When BiCsF2O (space group Pnma) is calculated with r2SCAN, the formation energy from the elements is -2.29 eV atom⁻¹.
When Al6Pt7Sc4 (space group Im-3m) is calculated with PBE, the density ρ is 9.98 g/cm^3, the decomposition energy (negative if stable) is -14 meV atom⁻¹, the crystal binding energy relative to isolated atoms is 5.59 eV atom⁻¹ and the DOS at EF is 0.43 per eV per atom.
When As2Be2Ca (space group P-3m1) is calculated with diffusion Monte Carlo on cohesion (with LDA's fixed nodes, against r²SCAN+rVV10), the cohesive energy correction ΔE_coh from diffusion quantum Monte Carlo is -0.41 eV atom⁻¹.
We ran r²SCAN+U on F5HMn3 (space group I41md) and found that its formation energy from the elements is -2.44 eV atom⁻¹.
We ran r²SCAN+rVV10 on AgCdSe2Tl (space group Pmc21) and found that its shear elastic modulus is 10 GPa and its modulus of elasticity in tension is 26 GPa.
We ran r2SCAN on Mn3O6Sr (space group P-31m) and found that its largest atomic magnetic moment is 3.81 μ_B, its μ_0M_s is 0.00 T and its ferromagnetic stabilization energy relative to the lowest competing magnetic order is -110 meV per magnetic atom.
When CuO8W2Y (space group P-1) is calculated with HSE06, the calculated E_gap is 2.36 eV.
We ran HSE06 on Li3(CN2)(N3) (space group Cm) and found that its calculated minimum vertical gap between the valence and conduction bands is 5.13 eV.
We ran r²SCAN+U on Ruddlesden-Popper Cr2O7Sr3 and found that its density ρ is 5.41 g/cm^3.
We ran r2SCAN on KPd2Tl (space group P63/mmc) and found that its formation energy from the elements is -0.20 eV atom⁻¹.
We ran G0W0 with the Bethe-Salpeter equation (from r²SCAN) on SiHCl3 (space group P63) and found that its calculated optical band gap (G0W0-BSE) is 7.32 eV, its G0W0-BSE energy of the first direct exciton is 7.40 eV and its calculated exciton binding energy Eb accounted for in the optical band gap is 2.41 eV.
When CuKPt (space group Cmcm) is calculated with r2SCAN, the density ρ is 6.72 g/cm^3 and the crystal binding energy relative to isolated atoms is 3.06 eV atom⁻¹.
When Bi2CuKS4 (space group Cmc21) is calculated with r²SCAN+rVV10, the density ρ is 5.57 g/cm^3, the decomposition energy (negative if stable) is 2 meV atom⁻¹ and the crystal binding energy relative to isolated atoms is 3.47 eV atom⁻¹.
When Cs2Li4Te3 (space group I4/mmm) is calculated with G₀W₀@r²SCAN (with r²SCAN's spin-orbit coupling added), the calculated Eg^dir (G0W0+SOC) is 3.77 eV and the calculated difference between the direct and fundamental band gaps (G0W0+SOC) is 0.02 eV.
When CuMnVO6 (space group P3) is calculated with r2SCAN, the density ρ is 5.13 g/cm^3, the decomposition energy (negative if stable) is 101 meV atom⁻¹ and the crystal binding energy relative to isolated atoms is 4.92 eV atom⁻¹.
When Li17Mn7O25Se (space group Cm) is calculated with r²SCAN+U (remark: the magnetic order is undecided), the largest atomic magnetic moment is 3.10 μ_B and the μ_0M_s is 0.62 T.
We ran PBE on Al5Ni2Sc (space group Immm) and found that its density ρ is 3.90 g/cm^3, its decomposition energy (negative if stable) is 87 meV atom⁻¹, its crystal binding energy relative to isolated atoms is 4.34 eV atom⁻¹ and its DOS at EF is 0.33 per eV per atom.
We ran r²SCAN+U on Li10Ni27O40Sn3 (space group P1) and found that its formation energy from the elements is -1.46 eV atom⁻¹.
We ran r2SCAN on Mn2NbO6V (space group R3) and found that its calculated E_gap is 0.77 eV.
We ran r2SCAN on Eu2ON (space group P4/mmm) and found that its magnetization M is 3.25 μB per atom.
We ran HSE06 on AsO4Sc (space group P2/c) and found that its calculated minimum vertical gap between the valence and conduction bands is 5.00 eV.
When NiS3 (space group P4/nmm) is calculated with PBE, the density ρ is 2.07 g/cm^3, the decomposition energy (negative if stable) is 147 meV atom⁻¹ and the crystal binding energy relative to isolated atoms is 3.56 eV atom⁻¹.
When ordered CsI0.8Br0.2 (space group R-3m) (gap: HSE06) is calculated with the Bethe-Salpeter equation (on r²SCAN's bands), the BSE-calculated electron–hole binding energy of the lowest-lying spin-singlet exciton is 0.632 eV, the energy of the first bright exciton relative to the lowest singlet exciton is 0.000 meV, the total oscillator strength of the first bright excitonic transition is 3.16 per nm³ and the polarization-maximized oscillator strength of the lowest bright excitonic transition is 4.7 per nm³.
We ran r2SCAN on Au2GaKZn2 (space group Cmmm) and found that its magnetization M is 0.00 μB per atom.